DFT results

- slab model of the tetragonal Hf0.5Zr0.5O2 (112) surface (P42/nmc, free-standing, 7 cation layers), indices based on a 3.6 × 3.6 × 5.2 Å unit cell, layered Hf/Zr ordering, bare surfaces: one-shot HSE06 on r²SCAN+rVV10 orbitals and geometries (remark: not checked against measurements) polymorph energy of the bulk from which the slab was cut, measured from the monoclinic (P21/c) bulk 125.9 meV per cation